{"formula": "monoclinic Ni₆Pd₂Fe(010) surface", "sg": "C2/m", "case": "5.3 Å thick film", "xc": "HSE03", "computed band gap [eV]": 0.0}
{"formula": "rhombohedral HgCd₄Se₅(112̄0) surface", "sg": "R3m", "case": "6.5 Å thick film", "xc": "DFT-PBEsol", "computed band gap [eV]": 1.3}
{"formula": "monoclinic In₃AgAu₆", "sg": "P2₁/m", "xc": "r²SCAN+SOC", "computed band gap [eV]": 0.0}
{"formula": "HoRu2Si2", "sg": "I4/mmm", "xc": "hybrid DFT (HSE06)", "computed band gap [eV]": 0.0}
{"formula": "AsSeCl", "sg": "C2/m", "case": "sheet, 1 layer", "xc": "PBEsol+D3", "computed band gap [eV]": 1.4}
{"formula": "monoclinic ZrHfS₄", "sg": "C2/c", "case": "isolated sheet, number of layers: 1", "xc": "rev-vdW-DF2", "computed band gap [eV]": 1.2}
{"formula": "monoclinic Zn₅AuPdMg", "sg": "C2/m", "xc": "DFT (r2SCAN)", "computed band gap [eV]": 0.0}
{"formula": "hexagonal LiNaO₂", "sg": "P6̄m2", "xc": "WC", "computed band gap [eV]": 1.5}